DFT results

When Pt2InGe [Pmn21] is calculated with r2SCAN, the magnetic moment is 0.00 μB per atom.